Simulation summary

With PBE0-D3(BJ) on r2SCAN+rVV10 geometries, we obtain for the reaction Si-H + NH3 → Si-NH2 + H2 of one molecule with one Si-H bond in amorphous SiC:H dielectric whose H atomic fraction is 42% (represented by Si40C44H60) (one site selected for low TS energy, d(Si–H) = 1.49 Å, attacked Si with 1 H and 3 C neighbors, leaving H with 1 Si) (remark: the glass is a bond-switching model) a theoretical gap of the cell at Γ (before the molecule comes) of 4.32 eV, a theoretical gap of the cell at Γ (with the molecule beside it, before it reacts) of 4.33 eV and a theoretical gap of the cell at Γ (in the product) of 4.34 eV.
Calculations on the reaction B-N + NH3 → B-NH2 + H-N of one molecule with one B-N bond in a-SiBCN containing 8 at.% H (Si28B24N54C8H10 cell) (for cleavage of one 1.51 Å bond chosen for its low final-state energy, with attack on B bound to 3 N and the leaving N bridging 1 B and 2 Si at 96° and 105° to the cleaved bond) with PBE0-D3(BJ) on r2SCAN+rVV10 geometries (remark: the glass is a bond-switching model; this glass's gap and easiest reactions may be those of defects) yield a theoretical gap of the cell at Γ (before the molecule comes) of 3.82 eV, a theoretical gap of the cell at Γ (with the molecule beside it, before it reacts) of 3.81 eV and a theoretical gap of the cell at Γ (in the product) of 3.92 eV.
With PBE0-D3(BJ) on r2SCAN+rVV10 geometries, we obtain for the reaction P-O + H2O → P-OH + H-O of one molecule with one P-O bond in borophosphosilicate glass with three B and two P to 14 Si (modelled as Si28B6P4O75) (at one 1.56 Å bond picked as typical, with the attacked P bonded to 4 O, and the leaving O to 1 P and 1 Si at an angle of 151° to the bond) (remark: the glass is a bond-switching model; the highest of 2 saddles; the H passes by way of another atom; a higher saddle may lie on the way) a theoretical gap of the cell at Γ (at the transition state) of 6.95 eV.
With PBE0-D3(BJ) on r2SCAN+rVV10 geometries, we obtain for the reaction Si-N + HBr → Si-Br + H-N of one molecule with one Si-N bond in amorphous SiCN:H with a hydrogen content of 39 at.% (simulation cell Si36N22C28H54) (for one typical Si–N bond of length 1.77 Å, Si bound to 1 N and 3 C, departing N bound to 3 Si, Si–N–Si angles of 113° and 119° to this bond) (remark: the glass is a bond-switching model; the highest of 2 saddles) a theoretical gap of the cell at Γ (at the transition state) of 4.44 eV.